First-principles data

crystal	symmetry	case	functional	remark	result	expt.
Sc2VCo2	C2/c	-	r²SCAN + SOC	-	MAE per unit volume 0.026 MJ/m³; magnetocrystalline anisotropy (MCA) 0.0044 meV per magnetic atom	-
MgAu$_2$Bi	P4/mmm	197Au Mössbauer spectrum	DFT (r2SCAN)	-	Au quadrupole splitting -1.44 mm/s; zz component of the Au electric-field-gradient tensor in its principal axis system -13.6 ×10²¹ V/m²; EFG asymmetry (Au) 0.00	-
BaLa$_2$Pt	R3m	-	DFT (r2SCAN)	-	electronic density of states N(E$_F$) with SO coupling 0.83 per eV per atom	-
KCoOsP$_2$	I$\bar{4}$m2	-	DFT (r2SCAN)	-	zz component of the Co electric-field-gradient tensor in its principal axis system -0.46 ×10²¹ V/m²	-
Mn$_2$Pd$_8$Al	C2/m	-	r²SCAN + SOC	-	Mn orbital moment for magnetization along the b axis 0.017 μ_B; Mn orbital moment for magnetization along [0.17 0 1] 0.015 μ_B	-
Yb2CdSe4	Fd-3m	-	r²SCAN+rVV10	-	zz component of the Cd electric-field-gradient tensor in its principal axis system 0.75 ×10²¹ V/m²; EFG asymmetry (Cd) 0.02; zz component of the Se electric-field-gradient tensor in its principal axis system 11.3 ×10²¹ V/m²; EFG asymmetry (Se) 0.10	-
RbVO(PO4)	P212121	at 300 K	r²SCAN+U	-	a-axis κ$_{ph}$ within one 100 nm crystallite 1.1 W m-1 K-1; intragranular κ$_{lat}$ along the b axis (grain size 100 nm) 1.1 W m-1 K-1; phonon thermal conductivity in the c direction inside one 100 nm grain 1.1 W m-1 K-1	-
LaScPt	P4/nmm	-	DFT (r2SCAN)	-	zz component of the La electric-field-gradient tensor in its principal axis system 4.13 ×10²¹ V/m²; La NQCC (absolute value) 20.6 MHz; maximum lanthanum nuclear quadrupole resonance (NQR) frequency 4.41 MHz	-
Pd$_2$PtAgB	P4/mmm	-	DFT (r2SCAN)	-	zz component of the Pd electric-field-gradient tensor in its principal axis system 1.55 ×10²¹ V/m²; EFG asymmetry (Pd) 0.20; Pd NQCC (absolute value) 24.7 MHz; maximum palladium nuclear quadrupole resonance (NQR) frequency 7.37 MHz; zz component of the Pt electric-field-gradient tensor in its principal axis system -14.2 ×10²¹ V/m²; EFG asymmetry (Pt) 0.00	-
TiSnO4	I41md	interstitial Ti	r²SCAN with HSE06 band edges	further charges may be stable	(3+/4+) level's depth below the conduction band minimum 0.53 eV	-
chalcopyrite ZnSnN2	I-42d	Gd on Zn's site	r²SCAN with HSE06 band edges	further charges may be stable; 4f levels left out	(0/1+) level relative to the valence band maximum 1.17 eV; (0/1+) level's depth below the conduction band minimum 0.01 eV	-
AgCr$_2$S$_4$	P2/m	-	r²SCAN + SOC	-	MAE per unit volume 0.085 MJ/m³; magnetocrystalline anisotropy (MCA) 0.034 meV per magnetic atom; μ₀H_a 0.46 T; magnetic hardness parameter 0.71; theoretical maximum energy product 42 kJ/m³	-
Ca$_2$HfZrO$_6$	P2$_1$/c	calcium-site vacancy	hybrid DFT (HSE06)	further charges may be stable	(3+/4+) level relative to the valence band maximum 0.09 eV; (2+/3+) level relative to the valence band maximum 0.46 eV	-
amorphous Sb22Ge10Se68	-	-	hybrid DFT (HSE06)	a learned potential made the glass	theoretical band gap E$_g$ excluding band-tail states 2.151 eV	-
TiMoNi$_{14}$	P4/mmm	-	DFT (r2SCAN)	-	product of resistivity and electron mean free path along the least favourable axis 31.3 ×10⁻¹⁶ Ω m²; current spin polarisation P 21 %	-
EuRh$_2$Si$_2$	I4/mmm	-	r²SCAN+U	-	antiferromagnetic ordering temperature 22 K; mean-field estimate of the ordering temperature 29 K; Curie–Weiss θ 7.6 K; spin wave (SW) bandwidth W$_{SW}$ 3.8 meV	Néel temperature = 23.5 K (ThCr2Si2 type), Curie-Weiss temperature = 22 K
Ca$_2$In$_3$Sn	Pmm2	-	DFT (r2SCAN)	-	energy of the lowest-lying plasmon 11.88 eV	-
SrAu$_3$Bi$_3$	P6$_3$/m	197Au Mössbauer spectrum	r²SCAN+rVV10	-	Au quadrupole splitting 2.37 mm/s; zz component of the Au electric-field-gradient tensor in its principal axis system 22.1 ×10²¹ V/m²; EFG asymmetry (Au) 0.28	-
HfTe$_5$	Cmcm	electrons as charge carriers	r²SCAN + SOC	The undoped crystal's own electrons and holes change the coefficient by 10 μV/K or more up to 10¹⁹ per cm³ at 300 K, up to 10²⁰ at 600 K and up to 10²⁰ at 900 K, and the second set's often at heavier doping and lower temperature too. Those values hang on the overlap, and on giving electrons and holes the same relaxation time. r2SCAN can close a real gap. HSE06 gives these bands a gap of 0.06 eV	S (900 K, doping 1e+18 cm⁻³) -52 μV/K; S (900 K, doping 1e+19 cm⁻³) -62 μV/K	-
Sc$_2$CuAuC	P4/mmm	197Au Mössbauer spectrum	DFT (r2SCAN)	-	Au quadrupole splitting -0.86 mm/s; zz component of the Au electric-field-gradient tensor in its principal axis system -8.09 ×10²¹ V/m²; EFG asymmetry (Au) 0.00	-
Fe$_4$Rh$_{15}$Ir	P4/mmm	193Ir Mössbauer spectrum	DFT (r2SCAN)	-	Ir quadrupole splitting -0.46 mm/s; zz component of the Ir electric-field-gradient tensor in its principal axis system -2.95 ×10²¹ V/m²; EFG asymmetry (Ir) 0.00	-
YGaIrO6	P-31c	-	r²SCAN + SOC	-	Ir orbital moment for magnetization along [0.41 0 1] -0.024 μ_B; O orbital moment for magnetization along [0.41 0 1] 0.011 μ_B; Ir orbital moment for magnetization along [1 0 −0.11] -0.005 μ_B; O orbital moment for magnetization along [1 0 −0.11] 0.011 μ_B	-
NbIrPd	Cmcm	193Ir Mössbauer spectrum	DFT (r2SCAN)	-	Ir quadrupole splitting 3.58 mm/s; zz component of the Ir electric-field-gradient tensor in its principal axis system 23.2 ×10²¹ V/m²; EFG asymmetry (Ir) 0.07	-
MnFe7	I4/mmm	-	r²SCAN + SOC	-	MAE per unit volume 0.20 MJ/m³; μ₀H_a 0.19 T	-
ScFeRhSi2	I-4m2	-	DFT (r2SCAN)	The state that began with all its spins parallel has lost its moments, and lies 30 meV per spin above this order in r2SCAN, which is far less than parallel spins do in the model. So its spins don't follow the model, and none of these values can be relied on	antiferromagnetic ordering temperature 225 K; mean-field estimate of the ordering temperature 361 K; slowest spin-wave velocity v$_{sw}$ 74 km/s	-
chalcopyrite CuAlTe$_2$	-	geometry optimized at the r²SCAN+rVV10 level	G0W0 and the Wannier-Mott model, for the lowest exciton, which may be dark or indirect	with the binding by the Wannier–Mott model	theoretical E$_g$ (optical) 2.37 eV	band gap = 2.06 eV (chalcopyrite, 300 K)
HgInPSe	R3m	free holes	HSE06 + SOC	-	maximum PF/τ at 300 K 6.9 ×10¹⁰ W/(m K² s); maximum PF/τ at 600 K 25 ×10¹⁰ W/(m K² s); maximum PF/τ at 900 K 48 ×10¹⁰ W/(m K² s)	-
Mg$_2$HfO$_4$	C2/m	niobium-on-hafnium substitution	r²SCAN with HSE06 band edges	-	crossing-point barrier for nonradiative multiphonon hole capture by the center in charge state 0 1.23 eV	-
Sr$_3$Cu$_2$Zn$_2$As$_4$	P$\bar{3}$m1	-	GW (G0W0 from HSE06)	-	theoretical smallest direct gap 0.79 eV	-
MoPt$_6$Zn	P4/mmm	-	r²SCAN + SOC	-	orbital magnetic moment of molybdenum with spins along c 0.031 μ_B; orbital contribution to the Mo magnetic moment with spins oriented along the a axis 0.022 μ_B	-
YAG (Y3Al5O12)	Ia-3d	Mo on Al's site, site 16a at 0 0 0, in the growth that favours it most	r²SCAN with HSE06 band edges	further charges may be stable	defect formation energy with E$_F$ halfway between the VBM and CBM 0.58 eV	-
CoIr$_2$Pd	R$\bar{3}$m	-	DFT (r2SCAN)	-	Ir NQCC (absolute value) 81.1 MHz; maximum iridium nuclear quadrupole resonance (NQR) frequency 40.5 MHz	-